formula; space group; case; theory; remark; result
α-Al2O3; R-3c; Ga–H defect pair (Ga_Al–H_i), net spin moment: 0 μB for charge +1, 1 μB for charge 0, metastable defect configuration for charge 0; DD-r2SCAN; "one charge is never the lowest (negative U); such values missed their lab check"; "Franck–Condon relaxation energy in charge state +1 after a vertical transition from charge state 0 2.09 eV; Huang–Rhys factor in charge state +1, starting from the geometry of charge state 0 35; ħω_eff, charge state q = +1, along the +1/0 configuration coordinate 54 meV; ħω_eff, charge state q = 0, along the +1/0 configuration coordinate 50 meV; full width at half maximum of the emission band at 0 K for hole capture at charge 0 0.77 eV"
gallium nitride GaN; -; O–H defect pair (O_N–H_i), net spin moment: 0 μB for charge +2, 1 μB for charge +1, metastable defect configuration for charge +2; HSE06; "one charge is never the lowest (negative U); the pair isn't bound at some charges; from an extrapolated curve; such values missed their lab check"; "Franck–Condon relaxation energy in charge state +1 after a vertical transition from charge state +2 0.85 eV; Huang–Rhys factor in charge state +1, starting from the geometry of charge state +2 30"